{"compound": "BaSc4In5", "space_group": "P4/mmm", "method": "DFT (r2SCAN)", "electric field gradient V_zz at Ba [×10²¹ V/m²]": -12.1, "(V_xx − V_yy)/V_zz at the Ba site": 0.00, "modulus of the barium nuclear quadrupole coupling e²Qq/h [MHz]": 69.3, "highest nuclear quadrupole resonance frequency of barium [MHz]": 34.6}
{"compound": "GdYScSbO7", "space_group": "Imma, no. 74", "method": "DFT (r2SCAN)", "electric field gradient V_zz at Gd [×10²¹ V/m²]": -15.1, "(V_xx − V_yy)/V_zz at the Gd site": 0.99, "modulus of the gadolinium nuclear quadrupole coupling e²Qq/h [MHz]": 464, "highest nuclear quadrupole resonance frequency of gadolinium [MHz]": 268, "electric field gradient V_zz at Y [×10²¹ V/m²]": -14.0, "(V_xx − V_yy)/V_zz at the Y site": 0.46}